clean (0001) surface of ruthenium, reaction triazole → C2H2N3* + H* (by C-H scission; triazole = 1,2,4-triazole), surface cell area 1.01 nm² by optB88-vdW//r2SCAN+rVV10 (remark: r2SCAN+rVV10 missed its lab check on barriers) -> activation barrier (from the adsorbed state) 0.15 eV, transition-state energy (relative to the separated reactants) -1.02 eV
clean Si(111)-2×2 with adatoms, reaction SnH4(g) → SnH3* + H* (dissociative adsorption; SnH3 goes to the Si adatom and H to the Si rest atom) at an adatom and the nearest rest atom (bare Si and bare Si), 1.54 nm² cell by RPBE//r2SCAN+rVV10 (remark: r2SCAN+rVV10 missed its lab check on barriers; a barrierless path may exist; a lower path may exist) -> activation barrier (from the adsorbed state) 0.08 eV, transition-state energy (relative to the separated reactants) 0.18 eV, overall barrier (largest rise from any state to a later one) 0.18 eV
otherwise hydrogen-covered (000-1) face of 4H-SiC with bilayer steps, reaction GeH4(g) → GeH3* + H* (dissociative adsorption) at two neighbouring atoms of a step's edge (bare Si and bare Si), 2.62 nm² supercell by r2SCAN+rVV10 (remark: this method missed its lab check on barriers; a barrierless path may exist; a spin crossing wasn't calculated; a structure isn't fully relaxed; its electronic state is in doubt) -> activation barrier (from the adsorbed state) 0.04 eV, transition-state energy (relative to the separated reactants) -0.19 eV, overall barrier (largest rise from any state to a later one) 0.04 eV
bare a-HfO2, etch step *OH + *OH → *O + H2O(g) (H2O forming from OH and a neighbouring OH; once the site has reacted with 2 HF), 1.19 nm² supercell by RPBE//r2SCAN+rVV10 (remark: not checked against measurements; one patch of a glass that a learned potential made; the initial surface may have a lower form) -> activation barrier 1.58 eV, reverse barrier (from the adsorbed products) 0.74 eV
w-CoO(0001) with a bridging OH density of 5.7 × 10¹⁴ cm⁻² (Co native oxide model), reaction OH* + aniline → NHPh* + H2O, surface cell area 1.40 nm² by optB88-vdW//r2SCAN+rVV10 (remark: r2SCAN+rVV10 missed its lab check on barriers; includes a rearrangement of the surface; this method nearly closes the oxide's gap) -> activation barrier (from the adsorbed state) 0.74 eV
bare TiN(100), reaction thiophene → C4H3S* + H* (by C-H scission, on the surface's metal atoms), 1.16 nm² cell by RPBE//r2SCAN+rVV10 (remark: r2SCAN+rVV10 missed its lab check on barriers) -> activation barrier (from the adsorbed state) 1.55 eV, transition-state energy (relative to the separated reactants) 1.92 eV
otherwise hydrogen-terminated Si(001) 2x1 surface, reaction Si2H6(g) → SiH3* + SiH3* (dissociative adsorption; SiH3 goes to the Ge atom and SiH3 to the Si atom) at neighbouring atoms of two dimers in one row (bare Si and bare Ge), 2.36 nm² supercell by r2SCAN+rVV10 (remark: this method missed its lab check on barriers) -> activation barrier (from the adsorbed state) 0.33 eV, transition-state energy (relative to the separated reactants) -0.14 eV, reverse barrier 2.43 eV, overall barrier (largest rise from any state to a later one) 0.33 eV
bare Mo(110), reaction WF6 → WF5* + F* (dissociative adsorption), 1.12 nm² cell by r2SCAN+rVV10 (remark: this method missed its lab check on barriers; a barrierless path may exist; a higher saddle may lie on the way; other bonds change too; the saddle covers only a later part of the step) -> activation barrier (from the start of the path) 0.01 eV, transition-state energy (relative to the separated reactants) -2.83 eV, reverse barrier 1.21 eV